When HgBe4SSe4 [R3m] is calculated with r2SCAN, the formation energy is -0.8 eV per atom.